Simulation summary

At the r²SCAN ΔSCF on r²SCAN+rVV10 geometries level, a C atom (bonded to 2 O and C, and to O of the surface) of intact adsorbed EtCOOH on bare monoclinic ZrO2(-111) (coverage 0.75 per nm²) (remark: its lab check passed, but had no case like this; at best metastable, as a reacted form is lower; a bond of the surface opens) shows a core-level C 1s binding energy (from the vacuum level of the adsorbate-free surface, calibrated to one measured line) of 294.07 eV.

At the r²SCAN ΔSCF on r²SCAN+rVV10 geometries level, a C atom (in C4H10O3P; bonded to 2 H and 2 C; one of 2 alike) of reacted BuPO3H2 (split into C4H10O3P (on Mo) and H (on O)) on O(2×1)/Mo(110) with threefold-hollow adsorption at θ_O = 0.5 (adsorbed at a surface density of 0.55 × 10¹⁴ per cm²) (remark: its lab check passed, but had no case like this; other products may be lower) shows a core-level C 1s binding energy (from the Fermi level, calibrated to one measured line) of 285.06 eV.

According to PBEsol ΔSCF on r²SCAN+rVV10 geometries, a C atom (in a molecule with no bond to the surface; bonded to 2 H, N and C; one of 8 alike) of intact adsorbed Hf(NEt2)4 on α-cristobalite SiO$_2$ (101) with a trimethylsiloxy grafting density of 2.4 nm⁻² and a surface OH density of 2.4 nm⁻² (adsorbed at a surface density of 0.61 × 10¹⁴ per cm²) (remark: its lab check passed, but had no case like this; one of several forms of this termination) has a core-level C 1s binding energy (from the vacuum level of the adsorbate-free surface, calibrated to one measured line) of 289.97 eV.

At the PBEsol ΔSCF on r²SCAN+rVV10 geometries level, a C atom (bonded to 2 F and C, and to As of the surface) of intact adsorbed hexafluorobutadiene on GaAs(110) (clean surface) (adsorbed at a surface density of 0.74 × 10¹⁴ per cm²) (remark: its lab check passed, but had no case like this) shows a core-level C 1s binding energy (from the vacuum level of the adsorbate-free surface, calibrated to one measured line) of 293.91 eV.